Calculations on a single Ta adatom on monolayer h-BN (unreacted with the surface) with r2SCAN+rVV10 (remark: this method missed its lab check) yield an energy required to remove the adatom from the surface to vacuum as a free atom of 0.80 eV.
With r2SCAN+rVV10, we obtain for a single Ru adatom on bare NiAl(110) (unreacted with the surface) (remark: this method missed its lab check) an energy required to remove the adatom from the surface to vacuum as a free atom of 4.54 eV.
With r2SCAN+rVV10, we obtain for a lone Ti atom adsorbed on H-covered Si(100)-2×1 (two H per dimer, one on each Si atom) (including any reaction with the surface) (remark: this method missed its lab check; an atom lies within the surface; it reacts with the surface, and a lower structure may well be missing) an energy required to remove the adatom from the surface to vacuum as a free atom of 3.00 eV.
Calculations on Ir/Rh(111) (single adatom) (unreacted with the surface) with r2SCAN+rVV10 (remark: this method missed its lab check; the slab's magnetism may be an artefact) yield an energy required to remove the adatom from the surface to vacuum as a free atom of 5.16 eV.
Calculations on a single Rh adatom on Ru(0001), with a quarter layer of O in hcp hollows (2×2) (unreacted with the surface) with RPBE (remark: the same calculation in r2SCAN+rVV10 missed its lab check) yield an energy required to remove the adatom from the surface to vacuum as a free atom of 3.48 eV.
With HSE06+D3(BJ)//r2SCAN+rVV10, we obtain for an adsorbed Mo monomer on ML 1T-PtSe2 (unreacted with the surface) (remark: the same calculation in r2SCAN+rVV10 missed its lab check; rests on an intact structure that is metastable against reacting with the surface; the program warned about an electronic state) an energy required to remove the adatom from the surface to vacuum as a free atom of 1.71 eV.
Calculations on a lone rhodium adatom on the bare (-111) facet of monoclinic-phase HfO2 (unreacted with the surface) with rev-vdW-DF2 (remark: the same calculation in r2SCAN+rVV10 missed its lab check; rests on an intact structure that is metastable against reacting with the surface) yield an energy required to remove the adatom from the surface to vacuum as a free atom of 2.88 eV.
With rev-vdW-DF2, we obtain for a single Co adatom on α-cristobalite SiO2(101) with 4.9 F per nm² (unreacted with the surface) (remark: the same calculation in r2SCAN+rVV10 missed its lab check) an energy required to remove the adatom from the surface to vacuum as a free atom of 0.15 eV.